DFT results

| Formula | Method | Remark | σ[ε(+1/-1)] across samples (lowest-energy site for each q, only the hydride for q = -1) [eV] |
|---|---|---|---|
| interstitial H in amorphous In-W oxide (In:W = 14:1) | DD-PBE0 | a learned potential made the glass; not checked against measurements; single trapped electrons weren't searched, and may be lower in hybrids | 0.17 |